Calculated properties

DFT (LDA) run on MgPbP₂ (space group I4̄2d) finished: electron band mass = 0.06 mₑ
DFT-r2SCAN run on In₄BAs₅ (space group I4̄) finished: electron band mass = 0.03 mₑ